Within r²SCAN, EuRuB4 in Pbam, no. 55 is found to have an elastic constant C11 of 458 GPa, an elastic constant C12 of 70.5 GPa, an elastic constant C13 of 101 GPa, an elastic constant C22 of 455 GPa, an elastic constant C23 of 102 GPa and an elastic constant C33 of 393 GPa.

Within r²SCAN, Sc5Co2In4 in Pbam, no. 55 is found to have an elastic constant C11 of 146 GPa, an elastic constant C12 of 46.1 GPa, an elastic constant C13 of 57.8 GPa, an elastic constant C22 of 159 GPa, an elastic constant C23 of 50.9 GPa and an elastic constant C33 of 129 GPa.

Within r²SCAN, Ca3AgC in P-1, no. 2 is found to have an elastic constant C44 of 10.9 GPa, an elastic constant C55 of 13.7 GPa, an elastic constant C66 of 15.2 GPa, an elastic constant C14 of -4.5 GPa, an elastic constant C15 of -3.4 GPa and an elastic constant C16 of 1.3 GPa.

Within r²SCAN, LaZr2Ag in P4mm, no. 99 is found to have an elastic constant C11 of 116 GPa, an elastic constant C12 of 26.8 GPa, an elastic constant C13 of 61.6 GPa, an elastic constant C33 of 101 GPa, an elastic constant C44 of 40.9 GPa and an elastic constant C66 of 27.0 GPa.

Ca2Au2In3Al in Cm, no. 8 was studied in r²SCAN, where its elastic constant C11 equals 115 GPa, its elastic constant C12 equals 40.5 GPa, its elastic constant C13 equals 36.2 GPa, its elastic constant C22 equals 123 GPa, its elastic constant C23 equals 58.9 GPa and its elastic constant C33 equals 99.8 GPa.

Ti2Co2Ga in Immm, no. 71 was studied in r²SCAN, where its elastic constant C11 equals 280 GPa, its elastic constant C12 equals 113 GPa, its elastic constant C13 equals 138 GPa, its elastic constant C22 equals 362 GPa, its elastic constant C23 equals 97.3 GPa and its elastic constant C33 equals 235 GPa.

Within r²SCAN, LaMgZn4 in P6/mmm, no. 191 is found to have an elastic constant C11 of 135 GPa, an elastic constant C12 of 48.0 GPa, an elastic constant C13 of 34.8 GPa, an elastic constant C33 of 108 GPa and an elastic constant C44 of 40.7 GPa.

Rb2HPO4·2H2O in P21/c, no. 14 was studied in r²SCAN, where its elastic constant C11 equals 37.8 GPa, its elastic constant C12 equals 19.2 GPa, its elastic constant C13 equals 26.2 GPa, its elastic constant C22 equals 52.7 GPa, its elastic constant C23 equals 28.9 GPa and its elastic constant C33 equals 41.0 GPa.